Calculated properties

## monoclinic HfO2 in P21/c, Lu on Hf's site next to Nb on Hf's site, charge +1, spin 1/2, about C1 symmetry, nucleus: O with 2 Hf at 2.14 to 2.16 Å and 1 Lu at 2.33 Å, with the most spin
r2SCAN on HSE06 geometries results
¹⁷O nuclear quadrupole coupling e²Qq/h: -11.3 MHz
integrated spin magnetization in the atom's Voronoi volume: 0.646 electrons